Computed values

At the DD-PBE0 on HSE06 geometries level, the Nb_Hf-S_O associate in baddeleyite-type HfO₂ (charge -1, spin 1, on the O site with 3 Hf at a mean 2.08 Å, about C1 symmetry, nucleus: Hf with 7 O at 2.05 to 2.26 Å, 3.31 Å from the atom with the most spin) shows a net spin on the atom (in its Voronoi cell) of 0.009 electrons.